According to HSE06 hybrid DFT, cubic RbTaO₃ in Pm3̄m has a net magnetization of 0.00 Bohr magnetons per atom. According to r2SCAN meta-GGA, CaHCl in P-6m2 has a net magnetization of 0.00 Bohr magnetons per atom. According to r2SCAN+rVV10, tetragonal Lu₃Al₂ in P4/mbm has a net magnetization of 0.00 Bohr magnetons per atom. At the HSE06+D3 level, CuGe2P3 in Cc shows a net magnetization of 0.00 Bohr magnetons per atom. According to r2SCAN meta-GGA, hexagonal RaCu₂ in P6/mmm has a net magnetization of 0.00 Bohr magnetons per atom. According to r2SCAN meta-GGA, hexagonal CaPt in P6₃/mmc has a net magnetization of 0.00 Bohr magnetons per atom. At the r2SCAN meta-GGA level, orthorhombic ZrVO₃(PO₄) in Pca2₁ shows a net magnetization of 0.00 Bohr magnetons per atom. According to r2SCAN meta-GGA, trigonal Ba₃CdIn₂ in P3̄m1 has a net magnetization of 0.00 Bohr magnetons per atom. According to r2SCAN+rVV10, orthorhombic RePTe in Pmn2₁ has a net magnetization of 0.00 Bohr magnetons per atom. According to r2SCAN+rVV10, tetragonal Ta₂Si in I4/mcm has a net magnetization of 0.00 Bohr magnetons per atom. According to r2SCAN meta-GGA, trigonal Ti₂CH in P3m1 has a net magnetization of 0.00 Bohr magnetons per atom. At the r2SCAN meta-GGA level, tetragonal Hf₂PdSb₃ in P4̄m2 shows a net magnetization of 0.00 Bohr magnetons per atom. According to r2SCAN+rVV10, orthorhombic TcIrB₄ in Pmm2 has a net magnetization of 0.00 Bohr magnetons per atom. At the r2SCAN meta-GGA level, monoclinic Rb₄WRe₂O₁₂ in C2 shows a net magnetization of 0.00 Bohr magnetons per atom. According to r2SCAN meta-GGA, Sr2ZnMoO6 in I4/m has a net magnetization of 0.00 Bohr magnetons per atom. According to r2SCAN+rVV10, Hg3Te2I2 in C2 has a net magnetization of 0.00 Bohr magnetons per atom.